MnNi<sub>3</sub>Cu<sub>4</sub> in C2/m was studied in r²SCAN with spin–orbit coupling, where its orbital moment per Mn atom for M ∥ [0.23 −0.75 1] equals 0.018 μ_B and its orbital moment per Mn atom for M ∥ [0.03 1 0.25] equals 0.017 μ_B.

monolayer GeBi<sub>2</sub>Te<sub>4</sub> stacked on monolayer Sb<sub>2</sub>Te<sub>2</sub>Se was studied in HSE06 with a spin-orbit shift, where its calculated bandgap of Sb<sub>2</sub>Te<sub>2</sub>Se equals 0.762 eV and its calculated bandgap of GeBi<sub>2</sub>Te<sub>4</sub> equals 0.532 eV.

A Cl<sub>O</sub> center in tungstic oxide in P-42<sub>1</sub>m (site 4e at 0.24 0.74 0.51, in the growth that favours it most) was studied in r²SCAN with HSE06 band edges (remark: further charges may be stable; The perfect crystal gains by a distortion that a defect or a carrier set off in another calculation, so it is probably unstable at 0 K, and these numbers are for the undistorted form), where its defect formation energy E^f for a mid-gap Fermi level equals -0.36 eV.

TaMn2 in P63/mmc was studied in r²SCAN with spin–orbit coupling, where its tantalum orbital moment m<sub>orb</sub> for S ∥ c equals 0.015 μ_B and its orbital moment μ<sub>L</sub> of Ta with magnetisation parallel to [120] equals 0.012 μ_B.

Within r²SCAN+U shifted to the HSE06 gap, Sr<sub>4</sub>VMoO<sub>8</sub> in C2/m is found to have an optical absorption coefficient for vertical transitions at a wavelength of 589 nm of 28 per μm and an ideal solar cell efficiency for a 0.5 μm thick absorber with direct absorption only of 26.5 %.

A Mn<sub>Al</sub> center in beta-Ca<sub>3</sub>Al<sub>2</sub>N<sub>4</sub> (in the growth that favours it most) was studied in r²SCAN with HSE06 band edges, where its defect formation energy ΔH<sub>D</sub>,q (q = +1, E<sub>F</sub> = E<sub>V</sub>) equals -0.61 eV and its defect formation energy ΔH<sub>D</sub>,q (q = 0, E<sub>F</sub> = E<sub>V</sub>) equals 1.10 eV.

Within r²SCAN, orthorhombic zinc tin nitride in Pna2<sub>1</sub> is found to have a polaron mass for electrons of 0.088 m_0.

Hole transport in SrB<sub>2</sub>C<sub>2</sub> in I4/mcm was studied in HSE06 with spin–orbit coupling, where its (S²σ/τ)_max at T = 300 K equals 17 ×10¹⁰ W/(m K² s), its (S²σ/τ)_max at T = 600 K equals 58 ×10¹⁰ W/(m K² s) and its (S²σ/τ)_max at T = 900 K equals 99 ×10¹⁰ W/(m K² s).